With SevenNet-l3i5 (machine-learned potential), we obtain for rhombohedral NiAl3 (space group R-3m) a cell volume per atom of 14.4 Å³/atom.

With PBEsol, we obtain for the (11-20) surface of InGa4Sb5 (space group R3m) (4.4 Å film) a computed smallest direct gap of 1.234 eV.

Calculations on the (110) cubic LiRuGa2 surface (space group Fm-3m) (4.3 Å thick film) with PBEsol (remark: doubtful: it includes the strain energy of another functional's geometry) yield a surface energy σ of 1.10 J m-2.

Calculations on the (11-20) hexagonal WMo3N4 surface (space group P-6m2) (5.7 Å thick film) with PBE yield a DOS within ~0.2 eV of EF of 0.570 states/eV per atom.

With PBEsol, we obtain for the (010) surface of AgAlSSe (space group Cc) (8.2 Å film) a computed smallest direct gap of 1.911 eV.

Calculations on the (0001) α-quartz GeO2 surface (9.5 Å thick film) with HSE06@PBE yield an ionization potential (IP) of 9.60 eV.

With PBEsol, we obtain for the (11-20) trigonal B2NP surface (space group P3m1) (8.6 Å thick film) an ionization potential (IP) of 4.72 eV.

With LDA, we obtain for the (110) cubic CoAuCuIn surface (space group F-43m) (4.3 Å thick film) a surface energy σ of 1.35 J m-2.

Calculations on a (010) film of PdNiGeSi (≈12-Å-thick layer with the outermost Ge substituted by V, indices in the ordered crystal's lattice basis) with r2SCAN yield a net magnetization of 0.41 μB/atom.

Calculations on rhombohedral MnNiTi2O6 (space group R3) with MS2 (remark: not the ground state) yield a maximum spin magnetic moment on a single atom of 4.350 μB.

Calculations on Ge on the N site (GeN) (site 6 of 6) in trigonal In2GaAl3N6 (space group P3m1) (1 out of 18) with r2SCAN+D3(BJ)-ATM (remark: doubtful: it includes the strain energy of another functional's geometry) yield a substitution energy E_sub of 5.20 eV.

Calculations on trigonal Mg3Cd3SeTe5 (space group P3m1) with MACE-MPA-0 (machine-learned potential) yield a C44 of 10.07 GPa.

Calculations on a neutral Al antisite on the Cu site (AlCu) in rhombohedral CuInAlO4 (space group R3m) (relative to the pure elements, supercell of 28 atoms) with PBEsol yield an E_form of -6.38 eV.

With HSE06@PBE, we obtain for RbNaBeF4 (space group P63) a computed E_gap of 8.42 eV.

With LDA, we obtain for tetragonal Rb2PdHgI6 (space group I4/mmm) (remark: doubtful) a hole effective mass (harmonic mean over directions) of 1.292 m₀.

Calculations on hexagonal WC (space group P-6m2) with optB86b-vdW yield a DOS within ~0.4 eV of EF of 0.153 states/eV per atom.